As₃GaIn₅P₃ (space group Cm) / r2SCAN meta-GGA / calculated electronic band gap: 0.60 eV
AuHf₅Pt₄ (space group P4/mmm) / LDA (VWN) / calculated electronic band gap: 0.00 eV